Calculated properties

[SG4] Ti3MoNi2 [P4/mmm]: volume = 14 Å³ per atom
[PBEsol] LiRh2In [Fm-3m]: lowest optical phonon at the zone centre (negative if imaginary) = 142.7 cm⁻¹
[PBEsol] KTlSe2 [I4/mcm] (remark: doubtful): static dielectric constant = 13
[r2SCAN] In2C3N6 [C2/m]: volume = 12 Å³ per atom
[HSE06] Al5P3As2 [R3m], -2.4% biaxial strain in the (0001) plane: calculated band gap = 1.8 eV
[DD-r2SCANH] Bi2Se2ICl [Cm]: calculated band gap = 2.1 eV
[PBEsol] VCo3Se4 [P-43m]: formation energy = -0.4 eV per atom
[r2SCAN+rVV10] YPSe4 [P-1] (remark: doubtful: it includes the strain energy of another functional's geometry): formation energy = -1.0 eV per atom
[r2SCAN] W2IrRh [I4/mmm]: volume = 15 Å³ per atom
[r2SCAN] Y2PtAg [Fm-3m]: volume = 22 Å³ per atom
[PBEsol] La4O2TeS3 [Cm] (remark: doubtful): static dielectric constant = 24
[PBEsol] AuSnIn2 [Pm]: volume = 24 Å³ per atom
[GLLB-SC] GeS2 [I-42d]: calculated smallest direct gap = 4.388 eV
[mBEEF] Mg2RuGa3 [R-3m]: density of states within about 0.2 eV of the Fermi level = 0.355 states/eV per atom
[evGW0@r2SCAN] Ca2HgZnSe4 [R3m], on the lattice of Ca2HgZnS4: calculated band gap = 1.9 eV
[PET-OMat-S (machine-learned potential)] YInGa2N4 [I-4], -2.4% biaxial strain in the (001) plane: energy relative to the unstrained cell = 7.975 meV/atom, mean in-plane stress, positive in tension = -3.821 GPa